DFT results

When Sc2MgC2 (No. 187) ((0001) biaxial strain, ε = -1%) is calculated with DFT (PBE), the lattice parameter a is 3.609 Å, the lattice parameter c is 6.856 Å, the mass density is 2.968 g/cm^3, the mean nearest-neighbour (NN) spacing is 2.191 Å, the shortest center-to-vertex distance in the Sc coordination polyhedron is 2.178 Å and the distance from Sc to its farthest first-shell neighbor is 2.500 Å. We ran DFT (PBEsol) on In3YN4 (No. 47) and found that its lattice parameter a is 3.339 Å, its length of lattice vector b is 4.754 Å, its lattice parameter c is 6.577 Å, its mass density is 7.784 g/cm^3 and its mean nearest-neighbour (NN) spacing is 2.335 Å. When Mn2Fe3PdNi4 (P4mm) (+1.5% uniaxial strain along [110]) is calculated with DFT (PBE), the lattice parameter a is 2.664 Å, the lattice parameter c is 17.38 Å, the mass density is 8.333 g/cm^3, the mean nearest-neighbour (NN) spacing is 2.523 Å, the shortest center-to-vertex distance in the Fe coordination polyhedron is 2.498 Å and the distance from Fe to its farthest first-shell neighbor is 2.695 Å. We ran DFT (PBEsol) on VHf2N3 (No. 10) ((001) biaxial strain, ε = +1.2%) and found that its lattice parameter a is 5.467 Å, its length of lattice vector b is 3.145 Å, its lattice parameter c is 7.503 Å, its mass density is 11.58 g/cm^3, its mean nearest-neighbour (NN) spacing is 2.156 Å and its shortest center-to-vertex distance in the Hf coordination polyhedron is 2.115 Å. When InCu4 (No. 187) is calculated with DFT (PBEsol), the lattice parameter a is 2.783 Å, the lattice parameter c is 20.48 Å, the mass density is 8.919 g/cm^3 and the mean nearest-neighbour (NN) spacing is 2.576 Å. When unstrained NiF2 (P42/mnm) is measured, the density is 4.72 g/cm³ (pycnometry in benzene). When unstrained NiF2 (tetragonal, P42/mnm) is measured, a = 4.651, c = 3.084 Å. When rutile nickel difluoride ((001) biaxial strain, ε = -1.6%) is calculated with DFT (PBEsol), the lattice parameter a is 4.560 Å, the lattice parameter c is 3.085 Å, the mass density is 5.006 g/cm^3, the mean nearest-neighbour (NN) spacing is 1.959 Å, the shortest center-to-vertex distance in the F coordination polyhedron is 1.959 Å and the distance from F to its farthest first-shell neighbor is 1.995 Å. We ran DFT (PBE) on Fe2Mn (No. 65) and found that its lattice parameter a is 3.998 Å, its length of lattice vector b is 8.377 Å, its lattice parameter c is 4.017 Å, its mass density is 8.227 g/cm^3, its mean nearest-neighbour (NN) spacing is 2.428 Å and its shortest center-to-vertex distance in the Mn coordination polyhedron is 2.411 Å. When PtPd3Ge2Si2 (No. 6) (under uniaxial strain of +0.5% in the [100] direction) is calculated with DFT (PBEsol), the lattice parameter a is 5.703 Å, the length of lattice vector b is 3.529 Å, the lattice parameter c is 6.092 Å, the mass density is 9.693 g/cm^3, the mean nearest-neighbour (NN) spacing is 2.458 Å and the shortest center-to-vertex distance in the Ge coordination polyhedron is 2.481 Å. We ran DFT (PBE) on CoCuInSb (Pmn21) (+2.4% biaxial strain in the (001) plane) and found that its lattice parameter a is 4.084 Å, its length of lattice vector b is 5.224 Å, its lattice parameter c is 6.966 Å, its mass density is 8.024 g/cm^3, its mean nearest-neighbour (NN) spacing is 2.581 Å and its shortest center-to-vertex distance in the Sb coordination polyhedron is 2.596 Å. When ordered In0.2Ga0.8As0.2Sb0.8 (No. 160) ((0001) biaxial strain, ε = +1%) is calculated with DFT (PBEsol), the lattice parameter a is 4.362 Å, the lattice parameter c is 52.77 Å, the mass density is 5.474 g/cm^3, the mean nearest-neighbour (NN) spacing is 2.637 Å, the shortest center-to-vertex distance in the As coordination polyhedron is 2.606 Å and the distance from As to its farthest first-shell neighbor is 2.633 Å. We ran DFT (PBE) on Mg3B5C (No. 38) ((010) biaxial strain, ε = +1.2%) and found that its lattice parameter a is 3.557 Å, its length of lattice vector b is 2.998 Å, its lattice parameter c is 15.88 Å, its mass density is 2.725 g/cm^3, its mean nearest-neighbour (NN) spacing is 1.972 Å and its shortest center-to-vertex distance in the B coordination polyhedron is 1.672 Å. When AlGa2NSb2 (No. 119) ((110) biaxial strain, ε = +1%) is calculated with DFT (PBE), the lattice parameter a is 3.975 Å, the lattice parameter c is 17.56 Å, the mass density is 5.076 g/cm^3, the mean nearest-neighbour (NN) spacing is 2.403 Å, the shortest center-to-vertex distance in the Sb coordination polyhedron is 2.624 Å and the distance from Sb to its farthest first-shell neighbor is 2.667 Å.